Calculations on a defect pair of Au on a lattice site and the O interstitial (Au_Si–O_i) in Si (charge 0, spin 1/2, about Cs symmetry, nucleus: Si with 3 Si at 2.33 to 2.36 Å and 1 Au at 2.42 Å, with the most spin, mean of 2 alike) with DD-PBE0 on HSE06 geometries (remark: the isotropic part lacks core polarization) yield a ²⁹Si isotropic hyperfine coupling constant of -73.4 MHz and an anisotropic HF interaction constant b for ²⁹Si (defined by A∥ = a + 2b) of -20.7 MHz.

Calculations on Si-site Mn (MnSi) in 4H-SiC (4H polytype, charge +1, spin 1, on the hexagonal site of Si, about C3v symmetry, nucleus: Si with 4 C at 1.87 to 1.90 Å, 3.11 Å from the atom with the most spin, mean of 3 alike) with DFT-HSE06 (remark: may be spin-contaminated; the isotropic part lacks core polarization) yield a ²⁹Si isotropic hyperfine coupling constant of -10.6 MHz and an anisotropic HF interaction constant b for ²⁹Si (defined by A∥ = a + 2b) of -1.01 MHz.

With DFT-HSE06, we obtain for Si-site C (CSi) in beta-Si3N4 (charge -3, spin 1/2, about C1 symmetry, nucleus: Si with 4 N at 1.72 to 1.74 Å, 2.51 Å from the atom with the most spin) (remark: this charge is never the stable one; the isotropic part lacks core polarization) a ²⁹Si isotropic hyperfine coupling constant of -10.5 MHz and an anisotropic HF interaction constant b for ²⁹Si (defined by A∥ = a + 2b) of -0.99 MHz.

Calculations on a defect pair of O-site N and O-site N (NO–NO) in alpha-quartz SiO2 [P3_221] (charge -1, spin 1/2, about C1 symmetry, nucleus: Si with 2 N at 1.64 to 1.67 Å and 2 O at 1.65 Å, 1.67 Å from the atom with the most spin) with r2SCAN on HSE06 geometries (remark: HSE06, which gave the structure, may spread the hole too far; the isotropic part lacks core polarization) yield a ²⁹Si isotropic hyperfine coupling constant of 43.7 MHz and an anisotropic HF interaction constant b for ²⁹Si (defined by A∥ = a + 2b) of 1.08 MHz.